First-principles data

Crystal  Case  Theory  Remark  Intersite spread in the chemical shift of the Ga 2p photoelectron binding energy (1σ, restricted to the 14 sites where that atom is Ga) [eV]  Intersite spread in the chemical shift of the Zn 2p photoelectron binding energy (1σ, restricted to the 8 sites where that atom is Zn) [eV]
amorphous InGaZnO4 (cooled at 270 K/ps)  nearest metal to an H on metal at an O vacancy holding one H (charge +1)  HSE06 ΔSCF on r2SCAN geometries  not checked against measurements; a learned potential made the glass; some sites include a lasting rearrangement of the glass  0.42  0.38